Calculated properties

Formula & Symmetry & Case & Method & Remark & Result \\
\hline
Lu3CuO6 & P-1 & -3% uniaxial strain along [010] & DFT (r2SCAN) & - & computed band gap Eg 0.4 eV \\
CuInSn₂O₆ & R3 & - & DFT (PBEsol) & - & ΔEf -1.4 eV/atom \\
TaNb₂Mo₂W₆ & Cm & biaxial ε∥ = -2%, (100) plane & SevenNet-0 (machine-learned potential) & - & atomic volume 16 A^3/atom \\
TaPt2Ni & I4/mmm & - & DFT (PBEsol) & - & bulk modulus B 282 GPa \\
CaMgSn₂Al & I4̄m2 & - & DFT (r2SCAN) & - & computed band gap Eg 0.0 eV \\
FeRh₂Al₃ & P4/mmm & - & hybrid DFT (HSE06) & - & softest optical mode frequency at q = 0 (negative if unstable) 128.1 cm⁻¹ \\
Sn₃Si₃C₈ & R3m & 1.5 GPa & DFT (r2SCAN) & - & cell parameter a 3.246 Å; unit-cell edge length c 55.78 Å; calculated density 5.251 g cm⁻³; ⟨dNN⟩ 1.893 Å; shortest center-to-vertex distance in the C coordination polyhedron 1.582 Å; maximum first-shell C–neighbour separation r_max 2.199 Å \\
Li₃AgAl₄O₈ & R3̄m & - & DFT (PBEsol) & - & ΔEf -2.4 eV/atom \\
LiNbO3-type ZnGeO3 & R3c & -2.4% biaxial strain in the (11-20) plane & DFT (r2SCAN) & - & out-of-plane strain ε⊥ for the (112̄0) orientation 1.748 % \\
C₁₀H₆N₂O₄ & P1̄ & - & PET-OMat-S+D3(BJ) (machine-learned potential) & without LO-TO splitting & highest optical phonon frequency at Γ 3201 cm⁻¹ \\
Zr2Co2Ag & P4/mbm & - & DFT (PBEsol) & - & atomic volume 16 A^3/atom \\
TiSe₅ & Cmcm & biaxial ε∥ = +2.4%, (010) plane & PET-MAD-S 1.6+D3(BJ) (machine-learned potential) & - & atomic volume 25 A^3/atom \\
PtNi₂Si₄ & R3̄m & - & DFT (r2SCAN) & - & atomic volume 14 A^3/atom \\
Ag₃Zn₂F₇ & I4/mmm & - & LMBJ & - & computed band gap Eg 4.2 eV \\
AgSb₂Se₄ & R3̄m & - & rev-vdW-DF2 & - & atomic volume 25 A^3/atom \\
C₉H₇N₃OSe & P1̄ & - & LC-ωPBE & - & computed lowest direct band-gap energy E_dir 8.736 eV \\
Y₄Ag₄Se₃STe₄ & Pm & shear strain of +1.8% between the [001] and [010] directions & hybrid DFT (HSE06) & - & computed lowest direct band-gap energy E_dir 2.318 eV; harmonic average of the effective mass of holes over crystal directions 0.705 m₀; E(ε) − E(0) 0.626 meV atom⁻¹; shear stress 0.413 GPa \\
Cs3Rb2CuBiSb & R3m & - & hybrid DFT (HSE06) & - & cell parameter a 6.427 Å; unit-cell edge length c 29.59 Å; calculated density 4.537 g cm⁻³; ⟨dNN⟩ 3.351 Å \\
VPtSe₄ & C2/m & cell parameters taken from MnPtSe₄ & rev-vdW-DF2 & - & net magnetization 0.2 μB per atom \\
1T-NbSe₂ & - & -1.2% strain applied along the [11̄00] axis & r²SCAN+D3(BJ) & - & density of states N(E) averaged over approximately EF ± 0.2 eV 0.573 states/eV per atom; ⟨vF⟩ 4.738 10⁵ m/s; E(ε) − E(0) 1.144 meV atom⁻¹; σ (uniaxial, tension positive) -1.490 GPa \\
Al₅N₂P₂Bi & I4̄m2 & - & PET-OMat-S (machine-learned potential) & - & softest optical mode frequency at q = 0 (negative if unstable) 43.98 cm⁻¹ \\
Nb₃W₃Ga₂ & R32 & biaxial ε∥ = +0.5%, (112̄0) plane & rSCAN & - & density of states N(E) averaged over approximately EF ± 0.2 eV 0.961 states/eV per atom \\
Sr₂AuAsO₆ & C2/m & biaxial ε∥ = +1.5%, (010) plane & hybrid DFT (HSE06) & - & atomic volume 13 A^3/atom \\
MnCo₄Ge₆ & I4̄2m & - & SevenNet-l3i5 (machine-learned potential) & without LO-TO splitting & highest optical phonon frequency at Γ 337 cm⁻¹ \\
C12H4I4O2S4 & P-1 & at 4.5 GPa & PET-MAD-S 1.6+D3(BJ) (machine-learned potential) & - & softest optical mode frequency at q = 0 (negative if unstable) 54.25 cm⁻¹ \\
OsTlBr₆ & R3̄m & -0.75% strain applied along the [112̄0] axis & hybrid DFT (HSE06) & - & net magnetization 0.0 μB per atom \\
PtCo3Ag3Cu & P-4m2 & - & PET-OMat-S (machine-learned potential) & - & shear modulus (VRH average) 27.02 GPa; VRH Young's modulus 76.23 GPa; C11 154.8 GPa; C12 147.0 GPa; C13 123.5 GPa; C33 178.6 GPa \\
Pb₂AlTaO₆ & P4/mmm & - & G0W0+BSE & - & reflectivity at 589 nm 18.59 %; real refractive index (589 nm) 2.516 \\
LaIn2BiSe4 & P2/m & +2.4% biaxial strain in the (010) plane & AM05 & - & median optical transition energy 2.732 eV \\
CaNi₂Sb₂ & I4/mmm & - & WC & - & density of states N(E) averaged over approximately EF ± 0.2 eV 0.492 states/eV per atom \\
K₄ThS₄ & C2/m & - & DFT (r2SCAN) & - & elastic Debye temperature θD 203.1 K \\
SrAgAs & P63/mmc & - & PET-MAD-S 1.6 (machine-learned potential) & - & shear modulus (VRH average) 33.68 GPa; VRH Young's modulus 83.23 GPa; structural energy difference relative to the P6̄m2 form -50.30 meV atom⁻¹; νH 0.236; longitudinal acoustic velocity (polycrystalline average) 4.021 km s⁻¹; vt (polycrystal) 2.364 km s⁻¹ \\